Formula; System; Method; Remark; E_ads of the molecule (negative = bound) [eV]
a-HfO₂ (6.7 OH/nm²) bearing O-Co(C₅H₅)* formed by O-H* + Cp2Co → O-Co(C₅H₅)* + CpH; H2 adsorbed, 1.19 nm² cell; HSE06-D3(BJ)//r2SCAN+rVV10; "not checked against measurements; one patch of a glass that a learned potential made; the precursor's own reaction is doubtful; the reference surface relaxed to a lower form"; -0.10
bare TiN(100) slab; "Mo(CO)6 adsorbed on a full inhibitor layer of pivalic acid (bound by tBuCOOH → C5H9O2* + ½ H2; 3.9 per nm²), less one molecule per cell,, 1.78 nm² cell"; r2SCAN+rVV10; "not checked against measurements; its electronic state is in doubt"; -0.42